| crystal | symmetry | theory | maximum spin magnetic moment on a single atom [μB] |
|---|---|---|---|
| Ni₂Na₄K₂O₅ | P4₂/mnm | DFT-r2SCAN | 1.350 |